crystal & space group & system & theory & remark & result \\
\hline
amorphous In-Ga-Zn oxide (In:Ga:Zn = 1:3:6) & - & Ga atom (bonded to 4 O at 1.81 to 1.92 Å) (the lower in coupling of 2 such), defect-free, quenched sample 4 & r2SCAN & such values missed their lab check; a learned potential made the glass; the sign means little, as η is near 1 & C_Q(⁷¹Ga) -23.9 MHz; asymmetry parameter of the nuclear quadrupole interaction 0.94 \\
(2×1)-reconstructed Si(100) surface with one Si–NH2 and one Si–H per dimer, all Si–NH2 on the same side of the row & - & Cl atom (bonded to Mo; one of 2 alike) of intact adsorbed MoO2Cl2, θ = 0.85 nm⁻² & PBEsol ΔSCF on r2SCAN+rVV10 geometries & not checked against measurements; at best metastable, as a reacted form is lower & Cl 2p3/2 XPS chemical shift referenced to the Cl atom bonded to Mo in the free MoO2Cl2 molecule -4.01 eV \\
indium gallium oxide (amorphous, 1 In per 5 Ga) & - & O atom (bonded to 3 Ga; 3.18 Å from the defect) at an O vacancy (charge 0; the missing O was bonded to 3 Ga; nearest metals Ga at 1.5 Å, Ga at 1.6 Å, Ga at 2.2 Å, Ga at 3.5 Å and Ga at 3.9 Å) & r2SCAN & such values missed their lab check; a learned potential made the glass & ¹⁷O quadrupole coupling constant (C_Q) -4.43 MHz; asymmetry parameter of the nuclear quadrupole interaction 0.40 \\
low-density amorphous structure of InGaZnO4 at 5.53 grams per cubic centimetre & - & O atom (bonded to 1 In, 1 Ga and 1 Zn at 1.89 to 2.10 Å), defect-free, melt-quenched sample 2 & LAK on r2SCAN geometries & such values missed their lab check; a learned potential made the glass; the sign means little, as η is near 1 & ¹⁷O quadrupole coupling constant (C_Q) 3.54 MHz \\
Al(hfac) adsorbed on Ru(0001) & - & hfac: hexafluoroacetylacetonate & rev-vdW-DF2 & this method missed its lab check & E_form (ref. Al(s), H2O(g), CH4(g), HF(g), H2(g)) 5.72 eV \\
TaReSi & No. 189 & crystal structure from r2SCAN & HSE06 & - & ρ₀λ product along a (constant mean free path approximation) 22.0 ×10⁻¹⁶ Ω m²; product of bulk resistivity and electron mean free path for current along c, with constant mean free path 12.4 ×10⁻¹⁶ Ω m²; ρ·λ (constant-MFP model, with ρ taken as 3/Tr σ) 17.5 ×10⁻¹⁶ Ω m² \\
MgO & Fm-3m & Rh on Mg's site & DD-RSH-CAM & - & lowest stable charge state -1 e \\
first intermediate in the aqueous cleavage of the Si-N bond of Si(NH2)3-NH2 (a cluster model of silicon nitride) by water & - & 3 further explicit waters, in pure water, associative path; at this point: adduct & ωB97M-V/SMD//B3LYP-D4 & - & Wiberg bond order between the central Si and the leaving N 0.72; partial charge on the central Si from IAO population analysis 1.74 e; IAO atomic charge on the departing N atom -1.01 e; Si-O WBO (newly formed bond) 0.61 \\
zinc-blende indium arsenide & No. 216 & Hf dopant on an In site (Hf_In), charge state +1 & r2SCAN & the host's gap nearly or wholly closes in this functional & Hf self-force constant (same in all directions) 12.8 eV/Å² \\
Rb–Ir pair (neutral atoms, isolated) & - & lowest-energy spin-unrestricted solution found & scalar-relativistic ωB97M-V & unlike r2SCAN's & excess of α over β electrons at an interatomic distance of 2 Å 0.00 \\
wurtzite ZnO with Mg on 58.3% of the cation sites & - & stress-free, one quasi-random Mg28Zn20O48 cell, lowest unconstrained path found for polarization reversal in 48 formula units & LDA & not checked against measurements; its saddle is one of uniform reversal & ΔE_sw (switching barrier) 22.8 meV per formula unit \\
gaseous MgS⁻ & - & doublet, anion of: magnesium monosulfide & ωB97X-D3(BJ) & - & Hirshfeld charge of the magnesium atom -0.10 e; Hirshfeld charge of the sulfur atom -0.89 e; Hirshfeld spin population on the Mg atom 0.82; Hirshfeld spin population on the S atom 0.18 \\
MoO2Cl2(a) → MoOCl2(a) + O(a) on the Mo(110) surface with a preadsorbed zinc density of 14.3 atoms/nm² & - & surface cell area 1.12 nm² & r2SCAN+rVV10//rev-vdW-DF2 & the same calculation in rev-vdW-DF2 missed its lab check on clean surfaces' barriers & E_TS − E_IS, with the adsorbed reactant as initial state 1.37 eV; E_TS relative to the gas-phase reactant -0.42 eV; change in apparent activation energy relative to the clean surface, both measured from the gas phase 4.79 eV \\
gaseous PO(OH)⁺ & - & doublet, cation of: hydroxooxophosphorus & ωB97X-D3(BJ) & - & E_ZPE 0.468 eV \\
the gas-phase dissociation GaClBr2 → GaClBr + Br & - & - & ωB97M-V//ωB97X-D3(BJ) & not checked against measurements & BDE(0 K) 3.43 eV \\
unsupported 8-cation-layer (110) slab cleaved from ferroelectric o-Hf0.5Zr0.5O2 (Pca21) & - & [001] polar axis, layer-by-layer Hf/Zr ordering, biaxial strain ε = +3%, adsorbate-free & PBEsol on r2SCAN+rVV10 geometries & not checked against measurements & surface energy per unit area (mean of both faces, relative to the equally strained crystal) 1.45 J/m2; energy with respect to strain-free monoclinic bulk (P21/c) 577.7 meV per cation; bulk energy change from the unstrained monoclinic (P21/c) phase to the parent crystal at the slab's strain 135.8 meV per cation; absolute vacuum-level difference between the two surfaces 0.00 eV \\